Ac2CaO4 (I4/mmm) was studied in MACE-MPA-0 (machine-learned potential), where its energy of formation equals -3.13 eV per atom.